With BLYP+D3(BJ), we obtain for CaBi2O6 [P-31m] (remark: doubtful: it relaxed to a cell whose proportions differ from the given one's by over 8%; without LO-TO splitting) a top zone-centre optical mode of 528 cm-1.

Calculations on MgGaTlSe2Te2 [C2] (under +3% shear between [001] and [010]) with DFT (r2SCAN) yield a ΔE vs. the undeformed cell of 1.680 meV per atom and a shear stress component of 0.579 GPa.